Simulation summary

Formula; Symmetry; System; Functional; Remark; Result
Ga2NP; -; (110) film, about 9 Å thick (on the ordered crystal's own axes); DFT-HSE06; -; computed band gap Eg 2.29 eV
Li3AlGa2O6; C2/m; -; DFT-r2SCAN; doubtful: it includes the strain energy of another functional's geometry; formation energy per atom -2.47 eV/atom